Relaxed structures from a DFT study of the etch step (*N)ZrF3 + HF(g) + H2O(g) → *NH + H2O(g) + ZrF4(g) (HF breaking the last Zr-N back bond, with H2O as the proton's relay; once the site has reacted with 2 HF; Zr in place of the reacting Si atom; the site also has a dative bond to *NH2) on β-Si3N4(0001) with 6.0 NH2 and 6.0 NH per nm²

They can include metastable forms, forms that only their symmetry keeps from distorting, and reference structures, such as a clean host or a free molecule. Many lattices were held, and may come from another functional. Learned potentials proposed many of the starting structures, and made any amorphous part.

A slab (4 F, 48 H, 68 N, 1 O, 44 Si and 1 Zr atoms), relaxed in r2SCAN+rVV10 with the first 60 atoms held:
166
Lattice="13.1581 0 0 -6.5791 11.3953 0 0 0 27.5" pbc="T T F"
H 10.907 0.976 6
H 6.859 1.361 6
H 1.971 1.461 6
H 4.328 4.775 6
H 0.28 5.159 6
H 8.55 5.26 6
H -2.251 8.573 6
H 6.859 8.958 6
H 1.971 9.058 6
H 4.546 1.866 6.36
H -0.657 2.727 6.36
H 9.269 3.005 6.359
H -2.033 5.664 6.36
H 5.922 6.525 6.36
H 2.689 6.803 6.359
H 4.546 9.463 6.36
H -0.657 10.323 6.36
H -3.89 10.602 6.359
N 8.772 0 7.197
Si 10.487 0.212 7.197
Si 7.731 1.379 7.197
Si 1.52 2.207 7.197
N -0.203 2.392 7.197
N 4.609 2.426 7.197
N 8.752 2.779 7.197
N 2.193 3.798 7.197
Si 3.908 4.011 7.197
Si 1.152 5.177 7.197
Si 8.099 6.006 7.197
N -1.97 6.225 7.197
N 6.376 6.191 7.197
N 2.173 6.577 7.197
N -4.386 7.597 7.197
Si -2.672 7.809 7.197
Si 7.731 8.975 7.197
Si 1.52 9.804 7.197
N -0.203 9.989 7.197
N 4.609 10.023 7.197
N -4.406 10.375 7.197
N 4.386 0 8.649
N 10.985 1.02 8.649
N 1.97 1.372 8.649
N 6.783 1.406 8.649
Si 5.059 1.591 8.649
Si -1.152 2.42 8.649
Si 9.251 3.586 8.649
N -2.193 3.799 8.649
N 4.406 4.818 8.649
N 0.203 5.205 8.649
N 8.549 5.171 8.649
Si -1.52 5.389 8.649
Si 5.427 6.218 8.649
Si 2.672 7.384 8.649
N 4.386 7.597 8.649
N -2.173 8.617 8.649
N 1.97 8.969 8.649
N 6.782 9.003 8.649
Si 5.059 9.188 8.649
Si -1.152 10.017 8.649
Si -3.908 11.183 8.649
N 8.774 0.005 10.117
Si 10.493 0.204 10.105
Si 7.742 1.396 10.101
Si 1.512 2.215 10.089
N -0.219 2.393 10.114
N 4.632 2.419 10.091
N 8.771 2.796 10.106
N 2.198 3.8 10.134
Si 3.92 3.997 10.104
Si 1.164 5.183 10.093
Si 8.082 6.002 10.106
N -1.955 6.213 10.096
N 6.358 6.189 10.089
N 2.168 6.596 10.099
N 8.772 7.59 10.119
Si -2.672 7.797 10.093
Si 7.733 8.976 10.101
Si 1.507 9.812 10.097
N -0.217 9.987 10.094
N 4.617 10.013 10.095
N -4.389 10.369 10.098
N 2.033 1.355 11.46
Si 5.085 1.587 11.549
N 0.218 5.182 11.549
Si 5.399 6.213 11.54
N -2.176 8.607 11.547
N 6.788 8.997 11.548
Si -3.884 11.179 11.549
N 10.978 1.002 11.573
N 6.802 1.43 11.554
Si -1.16 2.404 11.578
Si 9.249 3.612 11.572
N 4.403 4.804 11.553
N 8.541 5.186 11.564
Si -1.502 5.384 11.552
Si 2.646 7.416 11.56
N 4.363 7.6 11.64
N 1.936 8.983 11.554
Si 5.074 9.179 11.554
Si -1.154 10.002 11.557
N -2.168 11.39 11.647
N -2.177 3.796 11.678
H 2.341 2.016 12.175
H 0.464 1.464 12.778
N 4.554 2.447 12.923
N 6.41 6.235 12.895
N -2.016 6.255 12.926
N 4.568 10.042 12.943
N -4.447 10.365 12.946
Si 10.433 0.191 13.022
Si 7.717 1.383 13.024
N -0.168 2.236 13.046
N 8.753 2.74 12.955
Si 3.935 4.043 13.046
Si 1.178 5.162 12.978
Si 8.087 6.031 13.027
N 2.12 6.584 12.971
Si -2.707 7.811 12.982
Si 7.709 8.981 13.027
Si 1.52 9.804 13.023
N -0.182 9.987 12.967
N 8.732 0.002 13.121
N -4.393 7.623 13.133
N 2.248 3.875 13.271
H 4.19 1.815 13.632
H -2.41 5.64 13.638
H 2.912 6.49 13.613
H 6.032 6.821 13.636
H 4.151 9.401 13.621
H -0.492 10.713 13.617
H -0.876 1.819 13.698
H 9.311 2.989 13.768
H -4.338 10.924 13.788
H -0.814 4.801 14.342
N 6.731 1.299 14.437
N 0.188 4.94 14.439
N 4.444 4.925 14.432
H -1.179 8.787 14.45
N 6.752 8.89 14.445
N 2.124 9.028 14.437
N 10.977 0.917 14.481
N 8.485 5.311 14.506
N -2.148 8.475 14.525
H 6.086 2.059 14.609
H 5.427 5.083 14.6
H 1.858 8.076 14.637
H 6.052 9.583 14.65
F 2.318 1.227 14.721
H 8.262 4.369 14.777
H -2.697 9.266 14.85
Zr 1.309 2.917 14.883
H 10.464 1.626 14.984
H 11.599 0.422 15.102
H 0.3 5.663 15.145
H 9.036 5.807 15.193
H 7.237 1.059 15.28
H 3.945 4.704 15.287
H 7.192 8.516 15.274
H 2.145 9.601 15.271
H -2.259 7.411 15.394
O 10.676 3.74 15.465
H -2.523 4.632 15.848
H -1.7 3.316 15.863
F -0.251 2.405 16.02
F -2.372 6.519 15.997
F 2.329 3.788 16.283

A slab (3 F, 45 H, 68 N, 44 Si and 1 Zr atoms), relaxed in r2SCAN+rVV10 with the first 60 atoms held:
161
Lattice="13.1581 0 0 -6.5791 11.3953 0 0 0 27.5" pbc="T T F"
H 10.907 0.976 6
H 6.859 1.361 6
H 1.971 1.461 6
H 4.328 4.775 6
H 0.28 5.159 6
H 8.55 5.26 6
H -2.251 8.573 6
H 6.859 8.958 6
H 1.971 9.058 6
H 4.546 1.866 6.36
H -0.657 2.727 6.36
H 9.269 3.005 6.359
H -2.033 5.664 6.36
H 5.922 6.525 6.36
H 2.689 6.803 6.359
H 4.546 9.463 6.36
H -0.657 10.323 6.36
H -3.89 10.602 6.359
N 8.772 0 7.197
Si 10.487 0.212 7.197
Si 7.731 1.379 7.197
Si 1.52 2.207 7.197
N -0.203 2.392 7.197
N 4.609 2.426 7.197
N 8.752 2.779 7.197
N 2.193 3.798 7.197
Si 3.908 4.011 7.197
Si 1.152 5.177 7.197
Si 8.099 6.006 7.197
N -1.97 6.225 7.197
N 6.376 6.191 7.197
N 2.173 6.577 7.197
N -4.386 7.597 7.197
Si -2.672 7.809 7.197
Si 7.731 8.975 7.197
Si 1.52 9.804 7.197
N -0.203 9.989 7.197
N 4.609 10.023 7.197
N -4.406 10.375 7.197
N 4.386 0 8.649
N 10.985 1.02 8.649
N 1.97 1.372 8.649
N 6.783 1.406 8.649
Si 5.059 1.591 8.649
Si -1.152 2.42 8.649
Si 9.251 3.586 8.649
N -2.193 3.799 8.649
N 4.406 4.818 8.649
N 0.203 5.205 8.649
N 8.549 5.171 8.649
Si -1.52 5.389 8.649
Si 5.427 6.218 8.649
Si 2.672 7.384 8.649
N 4.386 7.597 8.649
N -2.173 8.617 8.649
N 1.97 8.969 8.649
N 6.782 9.003 8.649
Si 5.059 9.188 8.649
Si -1.152 10.017 8.649
Si -3.908 11.183 8.649
N 8.773 0.005 10.119
Si 10.491 0.201 10.104
Si 7.738 1.394 10.099
Si 1.514 2.218 10.09
N -0.218 2.401 10.11
N 4.626 2.418 10.09
N 8.769 2.793 10.099
N 2.198 3.806 10.139
Si 3.921 3.999 10.108
Si 1.163 5.189 10.097
Si 8.085 6.005 10.098
N -1.956 6.209 10.097
N 6.36 6.183 10.093
N 2.176 6.596 10.099
N 8.774 7.59 10.114
Si -2.667 7.797 10.104
Si 7.739 8.975 10.099
Si 1.504 9.812 10.096
N -0.219 9.986 10.094
N 4.621 10.013 10.096
N -4.392 10.372 10.098
N 2.013 1.357 11.464
N 6.791 1.429 11.546
Si 5.071 1.58 11.549
N 8.55 5.183 11.55
N 1.958 8.988 11.547
N 6.798 8.99 11.548
N 10.981 1.001 11.571
Si -1.167 2.406 11.559
Si 9.246 3.606 11.561
N 4.409 4.8 11.564
N 0.218 5.199 11.558
Si -1.505 5.392 11.56
Si 5.418 6.203 11.558
Si 2.67 7.423 11.551
N 4.388 7.597 11.645
N -2.175 8.595 11.557
Si 5.088 9.179 11.551
Si -1.161 9.99 11.56
Si -3.896 11.185 11.552
N -2.181 3.796 11.683
N -2.178 11.383 11.65
H 2.262 2.01 12.207
H 0.273 1.355 12.931
N 4.538 2.44 12.925
N 8.731 2.734 12.937
N -2.014 6.245 12.949
N 6.435 6.214 12.926
N -0.161 9.986 12.942
N 4.59 10.052 12.937
N -4.478 10.385 12.946
Si 10.441 0.192 13.024
Si 7.704 1.366 13.01
Si 3.918 4.033 13.049
Si 1.195 5.19 12.978
Si 8.126 6.032 13.005
N 2.154 6.594 12.958
Si -2.675 7.831 13.046
Si 7.719 8.978 13.027
Si 1.53 9.8 13.017
N 8.741 0.001 13.132
N -0.224 2.248 13.061
N -4.382 7.622 13.138
N 2.23 3.879 13.282
H 4.165 1.806 13.626
H -2.527 5.628 13.585
H 2.942 6.503 13.604
H 6.077 6.856 13.634
H 4.212 9.417 13.641
H -0.514 10.642 13.638
H -0.997 2.07 13.722
H 9.427 2.796 13.674
H -4.277 10.889 13.804
H -0.765 5.286 14.346
N 6.719 1.294 14.423
N 4.427 4.915 14.438
N 8.708 5.22 14.417
N 6.747 8.885 14.446
N 2.13 9.024 14.434
N 10.822 0.987 14.506
N 0.215 5.037 14.454
N -2.182 8.518 14.535
H 6.071 2.047 14.604
H 5.41 5.086 14.593
H 1.845 8.077 14.633
H -1.204 8.771 14.595
H 6.095 9.63 14.644
H 8.315 4.321 14.655
F 2.294 1.276 14.76
Zr 1.247 2.938 14.891
H -2.743 9.277 14.898
H 11.671 0.897 15.048
H 10.05 1.143 15.138
H 0.575 5.634 15.197
H 8.804 5.809 15.234
H 7.171 0.977 15.27
H 3.934 4.696 15.296
H 7.241 8.597 15.28
H 2.152 9.596 15.267
F -0.326 2.331 15.918
F 2.204 3.853 16.316
